Computed values

Task: estimate the GGA-PBEsol result for BaSrHf2O6 [Fm-3m, #225].
Answer: reciprocal of the direction-averaged inverse hole effective mass 1.176 m_e